DFT results

Task: estimate the r2SCAN ΔSCF on r2SCAN+rVV10 geometries result for a C atom (bonded to 3 H and Al; C-Al 1.96 Å; one of 2 alike) of intact adsorbed AlMe3 on amorphous SiO2 with a surface OH density of 4.1 nm⁻² (θ = 0.69 nm⁻²) (remark: not checked against measurements; one small patch, and a learned potential made the glass; the surface is metastable, as it has a lower form; at best metastable, as a reacted form is lower).
Answer: ΔBE(C 1s) vs. C bonded to 3 H and Al in AlMe3(g) -1.37 eV, initial-state component of the C 1s chemical shift with respect to C with one Al and 3 H neighbours in trimethylaluminium vapour -0.87 eV and final-state (screening) part of the C 1s shift (relative to C bonded to 3 H and Al in gaseous AlMe3) -0.50 eV